Simulation summary

We ran DFT-r2SCAN on CoNi2Pd (space group P4/mmm) and found that its mean atoms-in-molecules (AIM) basin volume for Co is 10.6 Å^3, its mean atoms-in-molecules (AIM) basin volume for Ni is 10.9 Å^3 and its mean atoms-in-molecules (AIM) basin volume for Pd is 14.5 Å^3.
When Nd4FeOS6 (space group P63mc, #186) is calculated with DFT-r2SCAN (remark: 4f levels left out; 4f moments left out), the ∂Eg/∂p is -30.4 meV/GPa, the calculated slope of Eg versus the natural logarithm of volume is 2.44 eV, the calculated aV (lowest direct gap) is 1.92 eV, the logarithmic derivative of the magnetic moment with respect to volume is -0.03 and the K is 80.2 GPa.
We ran DFT-r2SCAN on Rh5ZnIn4 (space group P4/mmm) and found that its mean atoms-in-molecules (AIM) basin volume for Rh is 17.6 Å^3, its mean atoms-in-molecules (AIM) basin volume for Zn is 11.3 Å^3 and its mean atoms-in-molecules (AIM) basin volume for In is 14.6 Å^3.
When Cu4Au (space group I4/m) is calculated with DFT-r2SCAN, the bare conduction-electron plasma energy Ep is 8.31 eV, the minimum unscreened ħω_p over polarizations is 8.15 eV, the Q_LSP (−ε′/ε″) at 633 nm is 1.1, the αs (opaque sample) is 21 %, the luminous transmittance of a 10 nm thick film is 39 % and the energy width ΔE of the hyperbolic window is 0.00 eV.
We ran DFT-r2SCAN on NbVPd6 (space group P4/mmm) and found that its 4d-projected electron count per Nb site in the occupied bands is 3.9, its barycentre of the filled part of the Nb 4d band referenced to the Fermi energy is -3.43 eV, its 3d-projected electron count per V site in the occupied bands is 3.6, its barycentre of the filled part of the V 3d band referenced to the Fermi energy is -1.73 eV, its 4d-projected electron count per Pd site in the occupied bands is 9.3 and its barycentre of the filled part of the Pd 4d band referenced to the Fermi energy is -3.43 eV.
We ran r2SCAN+rVV10 on RbMgScBr6 (space group P-31c, #163) and found that its EFG tensor eigenvalue Vzz for Rb is -2.42 ×10²¹ V/m², its (Vxx − Vyy)/Vzz at the Rb site is 0.00, its abs(CQ) for Rb is 7.81 MHz, its highest NQR transition frequency for Rb is 3.90 MHz, its EFG tensor eigenvalue Vzz for Mg is -0.052 ×10²¹ V/m² and its (Vxx − Vyy)/Vzz at the Mg site is 0.00.
We ran DFT-r2SCAN on Hf8N5 (space group P-4m2) and found that its volume is 14.2 Å³/atom.
We ran DFT-r2SCAN on Zr7As4 (space group C2/m, #12) and found that its average partial charge on zirconium by Bader partitioning is 1.05 e and its average partial charge on arsenic by Bader partitioning is -1.84 e.
We ran r2SCAN+U on CrPaF6 (space group I4/mmm) and found that its energy above hull (E_hull) is 65 meV/atom, its D_calc is 4.16 g/cm³ and its spin-orbit-corrected formation energy per atom is -3.544 eV/atom.
We ran r2SCAN+rVV10 shifted to the HSE06 gap on Bi3SbTe6 (space group P21/m, #11) and found that its b-axis refractive index at 589 nm is 5.25, its refractive index at 589 nm at 8° to the c axis is 5.62 and its principal refractive index at 589 nm (axis close to the bc-plane normal) is 6.76.
We ran DFT-r2SCAN on Sr2MgIrGa2 (space group Ibam, #72) and found that its average partial charge on strontium by Bader partitioning is 1.26 e, its average partial charge on magnesium by Bader partitioning is 1.38 e, its average partial charge on iridium by Bader partitioning is -1.41 e and its average partial charge on gallium by Bader partitioning is -1.24 e.
We ran DFT-r2SCAN on EuB2Se4 (space group I422, #97) and found that its calculated energy band gap is 0.08 eV.